| formula | space group | case | method | ΔE_sub [eV] |
|---|---|---|---|---|
| Mg13Ag2 | P-1 | Li substituting for Ag, 1 in 6 | HSE06 | 0.23 |